Calculated properties

We ran r2SCAN on monoclinic sodium antimonite (001) in C2/c (d_slab = 6.6 Å) and found that its VBM depth below vacuum is 4.9 eV.
We ran r2SCAN+rVV10 on an ultrathin sheet of graphite (carbon) in P6_3/mmc (number of layers: 1) and found that its cleaving energy is 0.4 J/m2.